DFT results

[Ru(C2H3N3)(OH)(H2O)4]2+ (solvent: water), octahedral, doublet, ligand bound by 1 ring N, protonated at ring N; ligand, in any protonation state: 1,2,3-triazole
functional: ωB97M-V/SMD//B3LYP-D4 with no outer waters
E_HOMO: -9.598 eV
orbital energy of the possibly diffuse LUMO: -0.834 eV
Gibbs energy of solvation in a continuum solvent: -856.6 kJ/mol
dipole moment about the center of mass: 4.95 D

aqueous [GaCl(OH)(H2O)4]⁺, octahedral, singlet
functional: ωB97M-V/SMD//B3LYP-D4 with no outer waters
E_HOMO: -10.873 eV
orbital energy of the possibly diffuse LUMO: 0.270 eV
Gibbs energy of solvation in a continuum solvent: -356.4 kJ/mol
dipole moment about the center of mass: 7.86 D

aqueous [Ga(C10H12N2O8)]⁻ ion, distorted octahedral, singlet, ligand bound by 2 amine N and 4 carboxyl O; ligand, in any protonation state: ethylenediaminetetraacetate
functional: ωB97M-V/SMD//B3LYP-D4 with no outer waters
E_HOMO: -9.832 eV
orbital energy of the possibly diffuse LUMO: 0.833 eV
Gibbs energy of solvation in a continuum solvent: -329.6 kJ/mol
dipole moment about the center of mass: 19.72 D

[Ru(C6H12NO4)(H2O)2]2+ (solvent: water), octahedral, doublet, ligand bound by 2 alcohol OH, 1 amine N and 1 carboxyl O, protonated at coordinated alcohol O ×2; ligand, in any protonation state: bicinate
functional: ωB97M-V/SMD//B3LYP-D4 with no outer waters
E_HOMO: -10.108 eV
orbital energy of the possibly diffuse LUMO: -1.304 eV
Gibbs energy of solvation in a continuum solvent: -965.5 kJ/mol
dipole moment about the center of mass: 20.53 D

aqueous C2H4N3⁺ ion, singlet, protonated at ring N ×2; ligand, in any protonation state: 1,2,3-triazole
functional: ωB97M-V/SMD//B3LYP-D4 with no outer waters
E_HOMO: -11.040 eV
orbital energy of the possibly diffuse LUMO: 0.611 eV
Gibbs energy of solvation in a continuum solvent: -280.1 kJ/mol
dipole moment about the center of mass: 1.94 D

monocation [Co(C5H7O2)(H2O)4]⁺ in water solution, octahedral, quartet, ligand bound by 2 carbonyl O; ligand, in any protonation state: acetylacetonate
functional: ωB97M-V/SMD//B3LYP-D4 with no outer waters
E_HOMO: -8.770 eV
orbital energy of the possibly diffuse LUMO: 0.498 eV
Gibbs energy of solvation in a continuum solvent: -318.5 kJ/mol
dipole moment about the center of mass: 12.00 D

aqueous [Zn(C6H4NO2)(H2O)4]⁺, octahedral, singlet, ligand bound by 1 carboxyl O and 1 ring N; ligand, in any protonation state: picolinate
functional: ωB97M-V/SMD//B3LYP-D4 with no outer waters
E_HOMO: -10.007 eV
orbital energy of the possibly diffuse LUMO: 0.268 eV
Gibbs energy of solvation in a continuum solvent: -414.4 kJ/mol
dipole moment about the center of mass: 22.25 D

aqueous [Cu(NH3)(OH)(H2O)3]⁺, square pyramidal, doublet
functional: ωB97M-V/SMD//B3LYP-D4 with no outer waters
E_HOMO: -9.982 eV
orbital energy of the possibly diffuse LUMO: -0.249 eV
Gibbs energy of solvation in a continuum solvent: -351.9 kJ/mol
dipole moment about the center of mass: 8.80 D

[Co(C2H6O2)(H2O)4]2+ (solvent: water), octahedral, quartet, ligand bound by 2 alcohol OH, protonated at coordinated alcohol O ×2; ligand, in any protonation state: ethylene glycol
functional: ωB97M-V/SMD//B3LYP-D4 with no outer waters
E_HOMO: -10.605 eV
orbital energy of the possibly diffuse LUMO: 0.413 eV
Gibbs energy of solvation in a continuum solvent: -873.5 kJ/mol
dipole moment about the center of mass: 5.17 D

aqueous [In(C7H6N2)(H2O)5]³⁺, octahedral, singlet, ligand bound by 1 ring N, protonated at ring N; ligand, in any protonation state: benzimidazole
functional: ωB97M-V/SMD//B3LYP-D4 with no outer waters
E_HOMO: -9.283 eV
orbital energy of the possibly diffuse LUMO: -0.064 eV
Gibbs energy of solvation in a continuum solvent: -1745.7 kJ/mol
dipole moment about the center of mass: 13.87 D

aqueous [Ga(H2P2O7)(H2O)4]⁺, octahedral, singlet, ligand bound by 2 phosphoryl O, protonated at phosphoryl O ×2; ligand, in any protonation state: pyrophosphate
functional: ωB97M-V/SMD//B3LYP-D4 with no outer waters
E_HOMO: -11.085 eV
orbital energy of the possibly diffuse LUMO: 0.283 eV
Gibbs energy of solvation in a continuum solvent: -545.6 kJ/mol
dipole moment about the center of mass: 28.50 D

aqueous [Co(C2H4O7P2)(H2O)3]⁻, octahedral, quintet, ligand bound by 1 alcohol O and 2 phosphoryl O, protonated at phosphoryl O; ligand, in any protonation state: 1-hydroxyethane-1,1-diphosphonate
functional: ωB97M-V/SMD//B3LYP-D4 with no outer waters
remark: a ligand is largely a radical, so the oxidation state is only formal
E_HOMO: -8.575 eV
orbital energy of the possibly diffuse LUMO: -1.577 eV
Gibbs energy of solvation in a continuum solvent: -448.6 kJ/mol
dipole moment about the center of mass: 21.85 D

aqueous C4H4O6²⁻, singlet, protonated at alcohol O ×2; ligand, in any protonation state: L-tartrate
functional: ωB97M-V/SMD//B3LYP-D4 with no outer waters
E_HOMO: -9.441 eV
orbital energy of the possibly diffuse LUMO: 1.040 eV
Gibbs energy of solvation in a continuum solvent: -818.2 kJ/mol
dipole moment about the center of mass: 1.06 D

[WO(C4H4O5)(OH)2](aq), distorted octahedral, singlet, ligand bound by 1 alcohol O and 2 carboxyl O, protonated at carboxyl O; ligand, in any protonation state: L-malate
functional: ωB97M-V/SMD//B3LYP-D4 with no outer waters
E_HOMO: -10.378 eV
orbital energy of the possibly diffuse LUMO: -0.070 eV
Gibbs energy of solvation in a continuum solvent: -124.8 kJ/mol
magnitude of the dipole moment: 12.35 D

[WO2(C6H5O3)(OH)(H2O)](aq), distorted octahedral, singlet, ligand bound by 1 carbonyl O and 1 phenolic O; ligand, in any protonation state: maltolate
functional: ωB97M-V/SMD//B3LYP-D4 with no outer waters
E_HOMO: -8.988 eV
orbital energy of the possibly diffuse LUMO: 0.172 eV
Gibbs energy of solvation in a continuum solvent: -142.2 kJ/mol
magnitude of the dipole moment: 17.71 D

[SbF3(H2O)2](aq), roughly square pyramidal, singlet
functional: ωB97M-V/SMD//B3LYP-D4 with no outer waters
E_HOMO: -10.508 eV
orbital energy of the possibly diffuse LUMO: 0.790 eV
Gibbs energy of solvation in a continuum solvent: -130.3 kJ/mol
magnitude of the dipole moment: 11.86 D

aqueous [Co(C3H4N2)(H2O)5]²⁺, octahedral, quartet, ligand bound by 1 ring N, protonated at ring N; ligand, in any protonation state: pyrazole
functional: ωB97M-V/SMD//B3LYP-D4 with no outer waters
E_HOMO: -9.788 eV
orbital energy of the possibly diffuse LUMO: 0.371 eV
Gibbs energy of solvation in a continuum solvent: -862.3 kJ/mol
dipole moment about the center of mass: 12.61 D

monocation [Ni(C5H7O2)(H2O)4]⁺ in water solution, octahedral, triplet, ligand bound by 2 carbonyl O; ligand, in any protonation state: acetylacetonate
functional: ωB97M-V/SMD//B3LYP-D4 with no outer waters
E_HOMO: -8.729 eV
orbital energy of the possibly diffuse LUMO: 0.528 eV
Gibbs energy of solvation in a continuum solvent: -272.2 kJ/mol
dipole moment about the center of mass: 4.00 D

[Zn(C4H4O4)(H2O)5](aq), octahedral, singlet, ligand bound by 1 carboxyl O; ligand, in any protonation state: succinate
functional: ωB97M-V/SMD//B3LYP-D4 with no outer waters
E_HOMO: -9.837 eV
orbital energy of the possibly diffuse LUMO: 0.451 eV
Gibbs energy of solvation in a continuum solvent: -234.5 kJ/mol
magnitude of the dipole moment: 17.23 D

aqueous [WO(OH)3(H2O)2], distorted octahedral, doublet
functional: ωB97M-V/SMD//B3LYP-D4 with no outer waters
E_HOMO: -7.814 eV
orbital energy of the possibly diffuse LUMO: 0.632 eV
Gibbs energy of solvation in a continuum solvent: -193.9 kJ/mol
magnitude of the dipole moment: 13.62 D

monocation [Cu(C6H5O2)(H2O)3]⁺ in water solution, square pyramidal, doublet, ligand bound by 1 phenolic O and 1 phenolic OH, protonated at coordinated phenolic O; ligand, in any protonation state: catecholate
functional: ωB97M-V/SMD//B3LYP-D4 with no outer waters
E_HOMO: -8.083 eV
orbital energy of the possibly diffuse LUMO: -0.889 eV
Gibbs energy of solvation in a continuum solvent: -322.1 kJ/mol
dipole moment about the center of mass: 12.53 D

aqueous [V(NH3)(H2O)5]³⁺, octahedral, triplet
functional: ωB97M-V/SMD//B3LYP-D4 with no outer waters
E_HOMO: -11.248 eV
orbital energy of the possibly diffuse LUMO: -1.344 eV
Gibbs energy of solvation in a continuum solvent: -1930.6 kJ/mol
dipole moment about the center of mass: 4.13 D

aqueous [CdCl2(OH)(H2O)2]⁻, trigonal bipyramidal, singlet
functional: ωB97M-V/SMD//B3LYP-D4 with no outer waters
E_HOMO: -9.718 eV
orbital energy of the possibly diffuse LUMO: 0.640 eV
Gibbs energy of solvation in a continuum solvent: -285.3 kJ/mol
dipole moment about the center of mass: 3.59 D

monocation [Ba(C5H7O2)(H2O)7]⁺ in water solution, distorted tricapped trigonal prismatic, singlet, ligand bound by 2 carbonyl O; ligand, in any protonation state: acetylacetonate
functional: ωB97M-V/SMD//B3LYP-D4 with no outer waters
E_HOMO: -8.547 eV
orbital energy of the possibly diffuse LUMO: 0.302 eV
Gibbs energy of solvation in a continuum solvent: -293.4 kJ/mol
dipole moment about the center of mass: 7.62 D